First-principles data

DFT-r2SCAN predicts that an O atom (bonded to 2 In and 1 Ga; 3.44 Å from the defect) at an O vacancy (charge +2; the missing O was bonded to 1 In and 2 Ga; nearest metals In at 2.3 Å, Ga at 2.5 Å, Zn at 2.9 Å, Ga at 3.1 Å and Ga at 3.5 Å) in amorphous InGaZnO4 of low density (5.53 g/cm³) (remark: such values missed their lab check; a learned potential made the glass) has a ¹⁷O quadrupolar coupling constant C_Q of 5.01 MHz and a quadrupolar asymmetry of 0.53.